First-principles data

Task: estimate the ωB97M-V//ωB97X-D3(BJ) result for gaseous MgCl(NH2) (name: amidochloromagnesium).
Answer: Mg 3s share of the extra electron's orbital in the relaxed anion 58 %, Cl 3p share of the extra electron's orbital in the relaxed anion 5 %, share of the extra electron's orbital in the relaxed anion that lies outside the free atoms' occupied shells 29 % and root-mean-square radius of the extra electron's orbital in the relaxed anion 2.5 Å

Task: estimate the ωB97M-V//ωB97X-D3(BJ) result for gaseous MgCl (name: magnesium monochloride).
Answer: Mg 3s share of the extra electron's orbital in the relaxed anion 80 %, Cl 3p share of the extra electron's orbital in the relaxed anion 9 %, share of the extra electron's orbital in the relaxed anion that lies outside the free atoms' occupied shells 9 % and root-mean-square radius of the extra electron's orbital in the relaxed anion 2.3 Å